When CsAu (cesium auride) [Pm-3m, cubic] ([111] axis strained by -2.25%, remaining dimensions unchanged) is calculated with r²SCAN, the mean electron effective mass is 0.21 m_e.

We ran PBEsol on VTaO5 [P21/m, monoclinic] and found that its mean electron effective mass is 3.00 m_e.

We ran r²SCAN on Zn2Cd3CaS6 [P3m1, trigonal] and found that its mean electron effective mass is 0.20 m_e.

When HfGeO4 (hafnium germanate) [Cmmm, orthorhombic] is calculated with LDA, the mean electron effective mass is 0.32 m_e.

We ran LDA on ordered PbZr0.5Ti0.5O3 [Amm2, orthorhombic] (uniaxial strain ∥ [100]: -1%) (remark: doubtful) and found that its mean electron effective mass is 0.46 m_e.

We ran PBEsol on β-chromium phosphate (remark: not the ground state) and found that its mean electron effective mass is 1.03 m_e.

We ran GLLB-SC on a two-dimensional crystal of GeSb2STe3 (uniaxial strain of +1.5% in the sheet plane, transverse to the shortest primitive vector) and found that its mean electron effective mass is 0.15 m_e.

When RuO4 [C2/c] is calculated with rev-vdW-DF2, the mean electron effective mass is 2.44 m_e.